DFT results

ZnO, temperature: 300, carriers: electrons, doping: 19 | r2SCAN's bands with HSE06's correction to the gap (without spin-orbit coupling) | calculated band gap of the bands used 2.51 eV